Simulation summary

aluminum nitride (P6₃mc), B4 structure, tensile axis ∥ [101̄0], uniaxial stress state by DFT-r2SCAN → strain energy at 1% tensile strain 1.1 meV atom⁻¹, strain energy at 2.5% tensile strain 7.0 meV atom⁻¹, strain energy at 5% tensile strain 27.5 meV atom⁻¹, strain energy at 7.5% tensile strain 60.7 meV atom⁻¹, strain energy at 10% tensile strain 105.2 meV atom⁻¹, strain energy at 12.5% tensile strain 159.4 meV atom⁻¹